Computed values

Compound; Space group; Method; Remark; Formation energy referenced to the Immm phases of Y₂Se₂Te and Y₂S₂Te [meV atom⁻¹]
ordered Y₂Se₁.₅S₀.₅Te; C2, #5; LDA; doubtful: it includes the strain energy of another functional's geometry; 3.752